First-principles data

[GGA-PBE] AlInO3 (R-3c, #167): electron effective mass m* = 0.28 m_e
[GGA-PBE] InGa2AlS6 (Cm): electron effective mass m* = 0.16 m_e